First-principles data

At the ωB97X-D3(BJ) level, gaseous Sc(iPr)Cl2⁻ (doublet, rearranged, anion of: dichloro(isopropyl)scandium) shows a net atomic charge of scandium in the Hirshfeld scheme of 0.23 e, a Hirshfeld charge per Cl atom of -0.41 e, a Hirshfeld Nα − Nβ for the Sc atom of 0.92 and an integrated spin density on each Cl atom (Hirshfeld partitioning) of 0.02.